DFT results

SiO2(101) (α-cristobalite, 4.9 single silanols/nm²), band of the Si-O stretch of OH bonded to Si (the lower in wavenumber of 2 such; one mode per cell) at the reacting site after the step O-H* + Hf(MeCp)2Me(OMe) → O-Hf(MeCp)2(OMe)* + CH4, cell area 1.6 nm² / rev-vdW-DF2 (remark: not checked against measurements; the product may have lower forms) / IR intensity per cell with the field normal to the surface 65 km/mol